Simulation summary

crystal	symmetry	system	theory	remark	result
Si₂N₂O in non-crystalline form	-	one H2O molecule, at the bottleneck of one simulation cell, centered 1.94 Å from the nearest atom of the unperturbed glass, shortest guest–host contact H···O 1.62 Å	PBE0-D3(BJ) on r2SCAN+rVV10 geometries	not checked against measurements; a learned potential made the glass; for the intact gas, which may also react with the glass; the gas reacts beyond the saddle	activation energy of permeability (peak of the lowest-barrier path across the glass, gas-phase reference) 2.31 eV; activation energy for diffusion, from the most stable site to the top of the easiest path through the glass 2.99 eV
SiC	P6₃mc	4H phase, compressed in the [101̄0] direction, lateral and shear stresses relaxed	DFT-r2SCAN	-	minimum Si–C distance at maximum stress among atoms that are neighbors in the unstrained crystal 1.78 Å; longest Si-C distance at maximum stress among pairs that are neighbours in the undeformed lattice 1.87 Å
a (100) superlattice of rutile TiO2 and HfO2	-	1 and 1 cation planes in turn, stress-free, space group Cmm2, the ideal rutile cell's axes	DFT (LDA)	the same calculation in r2SCAN+rVV10 missed its lab check; the cell is polar, so this may be a frozen ferroelectric's response; undoped rutile TiO2 comes out much too soft	soft-mode frequency (E ∥ a) 186 cm-1; polar soft-mode frequency ω_SM along b 186 cm-1; c-axis soft-mode frequency 292 cm-1; fraction of the a-axis ionic permittivity due to the soft mode 0.40; relative contribution of the soft mode to the lattice dielectric constant along b 0.40; soft-mode fraction of the ionic dielectric constant along c 0.95
extra H atom at an interstitial site near the amorphous HfO₂/amorphous InGaZnO₄ interface	-	amorphous HfO₂ layer, 1.3 Å away from interface 1, bonded to 1 oxygen when the charge is +1 and to 2 hafnium when it is -1	TASK	one site in one model; shallow levels aren't counted	thermodynamically stable charge state for all Fermi levels in the gap of amorphous InGaZnO₄ 1 e
Ru	Fm3̄m	Y replacing Ru at the coherent twin interface with (111) twin plane	PBEsol on r2SCAN geometries	not checked against measurements; the reference site may not be converged	segregation energy at the site closest to the fault plane (negative = bound) 0.481 eV; E_seg at the most stable site near the fault, negative for binding -0.136 eV
zinc-blende AlP	-	tantalum interstitial defect	DFT-r2SCAN	-	Bader charge on Ta for defect charge state q = +3 1.10 e; Bader charge on Ta for defect charge state q = +2 0.79 e; Bader charge on Ta for defect charge state q = +1 0.45 e; Bader charge on Ta for defect charge state q = 0 0.16 e
near-interface Si_C in SiO₂/4H-SiC (polar faces)	-	z = 0.4 Å on the 4H-SiC side of interface 2 (C-face (0001̄) 4H-SiC against SiO₂), bonded to 4 Si atoms	HISS	one site in one model; includes a wider rearrangement of the stack; not converged with the cell's size; the same calculation in HSE06 missed its lab check	Hubbard U of the defect level, U_eff, with q = -1 as the middle charge state -1.83 eV
Cr3Si-type Nb₃Os	-	crystal structure from r2SCAN	r2SCAN + SOC + Boltzmann transport with a constant mean free path	not checked against measurements	orbital contribution to the transverse MR ratio (3-axis avg., B·λ = 100 T·nm) 1.3 %; orbital contribution to the transverse MR ratio (3-axis avg., B·λ = 1000 T·nm) 49 %; longitudinal orbital magnetoresistance Δρ/ρ at Bℓ = 100 T nm, averaged over three axes 0.64 %; longitudinal orbital magnetoresistance Δρ/ρ at Bℓ = 1000 T nm, averaged over three axes 15 %
clean Co(0001)	-	reaction BuPO3H2 → O2P(OH)Bu* + H* (by O-H scission; BuPO3H2 = butylphosphonic acid), supercell area of 1.47 nm²	r2SCAN+rVV10	-	d_TS(O–H) of the bond cleaved in the reaction 1.31 Å; lower bound on the magnitude of the imaginary vibrational frequency at the transition state 1201 cm-1; ZPE correction to the transition-state energy, relative to the separated reactants -0.19 eV
Rh₂Al₉	P2₁/c	r2SCAN-optimized geometry with lattice parameters a < b < c	HSE06 + Boltzmann transport with a constant mean free path	not checked against measurements	orbital contribution to the transverse MR ratio (3-axis avg., B·λ = 100 T·nm) 3.3 %; orbital contribution to the transverse MR ratio (3-axis avg., B·λ = 1000 T·nm) 66 %; longitudinal orbital magnetoresistance Δρ/ρ at Bℓ = 100 T nm, averaged over three axes 2.0 %; longitudinal orbital magnetoresistance Δρ/ρ at Bℓ = 1000 T nm, averaged over three axes 32 %
low-cristobalite SiO₂ (101) facet terminated by single silanols at 4.9/nm²	-	C atom (in a molecule with no bond to the surface; bonded to H and 2 O) of intact adsorbed HCOOH, adsorbed at an areal density of 0.61/nm²	r2SCAN ΔSCF on r2SCAN+rVV10 geometries	not checked against measurements	initial-state part of the C 1s shift (relative to C bonded to H and 2 O in gaseous HCOOH) 0.86 eV
CeO₂	Fm3̄m	fluorite structure, (111)[112̄] shear, other stress components relaxed	DFT-r2SCAN	this method missed its lab check; in r2SCAN an instability sets in before the peak	ideal shear strength (first maximum of the true stress) 16.5 GPa; ideal-strength-to-shear-modulus ratio 0.186
gas-phase dissociative electron attachment e⁻ + Ta(NEt)Br3 → Ta(NEt)Br2 + Br⁻	-	-	PBE0-D3(BJ)//ωB97X-D3(BJ)	not checked against measurements	thermochemical onset at 0 K 0.99 eV
non-crystalline Al₂O₃ with 7.2 surface OH groups per square nanometer	-	reaction Ru(chd)(CO)3 → Ru(chd)(CO)2* + CO (Ru(chd)(CO)3 = tricarbonyl(1,3-cyclohexadiene)ruthenium), 10 Pa gas pressure, 1.11 nm² cell	transition-state theory on r2SCAN+rVV10	this method missed its lab check on sticking probabilities; one patch of a glass that a learned potential made; other bonds change too; the slab has a lower form	Arrhenius activation energy at 250 °C, relative to the adsorbed state 1.48 eV; log10 of the prefactor of the reaction from the adsorbed state in s⁻¹ at 250 °C 13.4; log10 of the first-order rate constant for reaction of the adsorbed species, in s⁻¹, at 250 °C -0.9; common logarithm of the rate coefficient for the reverse process (per second) at 250 °C 7.0; log10 of the reactive uptake coefficient at 250 °C -11.2
aluminum cluster (n = 5) on a bare monoclinic-phase HfO₂(1̄11) substrate	-	lowest-energy structure found, unreacted with the surface	r2SCAN+rVV10	this method missed its lab check; rests on an intact structure that is metastable against reacting with the surface	island binding energy per atom with respect to well-separated adatoms (> 0 if bound) 0.54 eV; adatom detachment energy (one atom, final state an isolated adatom) 0.92 eV
elementary step MoOI₃* → MoOI₂* + I* on Si-covered Mo(110) with 14.3 preadsorbed Si atoms per nm²	-	A = 1.12 nm²	optB88-vdW//rev-vdW-DF2	the same calculation in rev-vdW-DF2 missed its lab check on clean surfaces' barriers; the surface itself rearranges	E_a of the reverse step, with the products adsorbed apart as the reference 0.35 eV
a free-standing (110) film of 7 cation layers cut from rock salt (Fm-3m) AlN	-	bare	r2SCAN+rVV10	not checked against measurements	mean cation–N bond length for 4-coordinate N at the surface 1.97 Å; Bader partial charge averaged over surface nitrogen atoms bridging 4 cations -2.27 e
loss of PF₃ from W(PF₃)₃ to give W(PF₃)₂ in the gas phase	-	-	PBE0-D3(BJ)//ωB97X-D3(BJ)	not checked against measurements	bond dissociation energy at 0 K 2.99 eV
fluorinated β-phase Ga₂O₃(010) with 11.6 F per square nanometre	-	reaction GaH* + F* + H2(g) → GaH2* + HF(g) at a top Ga atom (originally bonded to 3 F and 2 O), cell area 1.37 nm²	r2SCAN+rVV10	not checked against measurements; a state may be metastable; the surface is metastable, as it has a lower form	reaction energy for uptake of the ligand 1.59 eV
isolated neutral N–Ga atom pair	-	lowest-energy electronic state found	scalar-relativistic r2SCAN	-	energy spacing of the two most stable electronic configurations identified at an interatomic distance of 1.3 Å 0.99 eV; energy spacing of the two most stable electronic configurations identified at an interatomic distance of 1.4 Å 0.29 eV; energy spacing of the two most stable electronic configurations identified at an interatomic distance of 1.5 Å 0.27 eV; energy spacing of the two most stable electronic configurations identified at an interatomic distance of 1.6 Å 0.74 eV
the gas-phase dissociative ionization e⁻ + SrMe2 → SrMe + CH3⁺ + 2 e⁻	-	-	r2SCAN-D4//ωB97X-D3(BJ)	not checked against measurements	thermochemical onset at 0 K 11.96 eV
amorphous InAlZnO with metal composition In:Al:Zn = 1:1:1 in atomic ratio	-	-	DFT-HSE06	a learned potential made the glass; not checked against measurements	valence band maximum (VBM) composition, In part 2 %; valence band maximum (VBM) composition, Al part 1 %; valence band maximum (VBM) composition, Zn part 10 %; valence band maximum (VBM) composition, O part 87 %
surface-bound Mo(NH)I₄ on (001)-oriented, Mo/N-terminated beta-phase Mo₂N	-	-	rev-vdW-DF2	a pose with a barely broken bond is lower; close to its periodic image, so may depend on the cell's size; some starts fell apart, so it may be short-lived	smallest bond length between Mo of the adsorbate and N of the surface 2.16 Å; shortest Mo(adsorbate)–Mo(surface) bond length 2.60 Å; smallest bond length between I of the adsorbate and Mo of the surface 2.81 Å; smallest bond length between N of the adsorbate and Mo of the surface 1.97 Å; length of the longest Mo-I bond within the adsorbed species 3.15 Å; Mo–N bond length in the adsorbate 1.95 Å
H_i in low-density a-InGaZnO₄ (ρ = 4.75 g/cm³)	-	mean over samples	HSE06 + transition-state theory with r2SCAN prefactors	a learned potential made the glass; the activation energy is too high, to judge by measurements	log10 of the defect diffusion coefficient in cm²/s at 100 °C, with the Fermi level at the CBM and trapping at charge -1 -21.8; log10 of the defect diffusion coefficient in cm²/s at 200 °C, with the Fermi level at the CBM and trapping at charge -1 -17.5; log10 of the defect diffusion coefficient in cm²/s at 300 °C, with the Fermi level at the CBM and trapping at charge -1 -14.7; log10 of the defect diffusion coefficient in cm²/s at 400 °C, with the Fermi level at the CBM and trapping at charge -1 -12.8
MoSi₂	I4/mmm	C11b crystal, shear plane (011), shear direction [100], cell otherwise free to relax	DFT-r2SCAN	-	τ_true(γ = 1.4%) 2.87 GPa; τ_true(γ = 3.5%) 7.13 GPa; τ_true(γ = 7%) 13.9 GPa; τ_true(γ = 10.5%) 20.1 GPa; τ_true(γ = 14%) 25.2 GPa
Cu	Fm-3m	Cr on Cu's site next to a vacancy of Cu, in the lowest form on its migration path	DFT-PBEsol	a rival form or path lies close; this method missed its lab check	Ω_rel -1.2 Å³
HCl adsorbed on RhAl(110) exposing both Al and Rh atoms	-	-	rev-vdW-DF2	some starts fell apart, so it may be short-lived	adsorption-induced change in zero-point energy 0 eV; total net Bader charge summed over the adsorbate atoms -0.11 e; adsorbate-induced work function change, one adsorbate per 1.01 nm² 0.45 eV; ω_max of the adsorbate (harmonic) 2240 cm-1
wurtzite CdSe	P63mc	interstitial Co	DD-RSH-CAM	-	nearest-neighbour distance d_NN of Co (neighbour: Se), charge +2 2.46 Å; nearest-neighbour distance d_NN of Co (neighbour: Se), charge +1 2.49 Å
amorphous In-Ga-Zn oxide (In:Ga:Zn = 1:2:1)	-	O atom (bonded to 1 In, 1 Ga and 1 Zn; 3.36 Å from the defect) at interstitial H (charge -1; as a hydroxyl; nearest metals In at 2.5 Å, In at 2.6 Å, In at 2.6 Å, Ga at 2.9 Å and In at 3.0 Å)	DFT-r2SCAN	such values missed their lab check; a learned potential made the glass; it may ionize in a larger cell; metals trap two of the electrons, and in HSE06 such forms are almost never as stable as charge +1; includes a lasting rearrangement of the glass	¹⁷O quadrupole coupling C_Q (eQV_zz/h) 6.05 MHz; quadrupolar asymmetry parameter η_Q 0.13
surface reaction AlH₂(hfac)(ads) → AlH₂(ads) + hfac(ads) on Rh(111)	-	hfac: hexafluoroacetylacetonate	harmonic transition-state theory on optB88-vdW//rev-vdW-DF2	the same calculation in rev-vdW-DF2 missed its lab check on barriers; a bond is so stretched that an adsorbate may be little more than its pieces; only an estimate, as no saddle converged	log10 of the site-normalized backward rate constant in s⁻¹ at unit coverages, 300 °C 8.9
formation of the SiBrI₂⁺/Cl⁻ ion pair in electron collisions with free SiClBrI₂ molecules	-	-	CCSD(T)//ωB97X-D3(BJ)	not checked against measurements	thermochemical onset at 0 K 8.13 eV
hexagonal ReB₂	-	crystal structure from r2SCAN	r2SCAN + Boltzmann transport with a constant mean free path	not checked against measurements	orbital contribution to the transverse MR ratio (3-axis avg., B·λ = 100 T·nm) 0.15 %; orbital contribution to the transverse MR ratio (3-axis avg., B·λ = 1000 T·nm) 7.6 %; longitudinal orbital magnetoresistance Δρ/ρ at Bℓ = 100 T nm, averaged over three axes 0.063 %; longitudinal orbital magnetoresistance Δρ/ρ at Bℓ = 1000 T nm, averaged over three axes 3.6 %